PBEsol run on Co₂Fe (No. 15) finished: magnetization M = 1.86 μB per atom
PBEsol+SOC run on TiAgF₆ (No. 2), (001) biaxial strain, ε = +1.5% finished: magnetization M = 0.12 μB per atom
LDA run on La₂MnO₄ (No. 139) (remark: not the ground state) finished: magnetization M = 0.58 μB per atom
HISS run on YMn2Ga2C (P4/mmm), -3% uniaxial strain along [100] finished: magnetization M = 1.01 μB per atom
r²SCAN+rVV10 run on Co₇Ag (No. 225), in the Co₇Cu lattice finished: magnetization M = 1.59 μB per atom
PBEsol run on Co₂FeSi (No. 225) finished: magnetization M = 1.32 μB per atom; vs measured: saturation moment per atom = 1.49 μB
LDA run on MnCoZn4 (P4/mmm), -3% uniaxial strain along [100], other dimensions held finished: magnetization M = 0.40 μB per atom
r²SCAN+rVV10 run on CaFe₂I₆ (No. 12) finished: magnetization M = 0.89 μB per atom
optB86b-vdW run on ordered Sc₂Hf₀.₅Ti₀.₅In₃ (No. 139) finished: magnetization M = 0.00 μB per atom
AM05 run on Cu₂MnSnSSe₃ (No. 8) finished: magnetization M = 0.62 μB per atom
LDA run on Fe₅SiAs (No. 123), (001) biaxial strain, ε = -1% finished: magnetization M = 1.17 μB per atom
HSE06 run on MoRuIrO₆ (No. 156), (0001) biaxial strain, ε = +1% finished: magnetization M = 0.21 μB per atom